Computed values

Calculations on Mg2OsH6 [No. 225] with HSE06 yield a computed band-gap energy of 4.66 eV.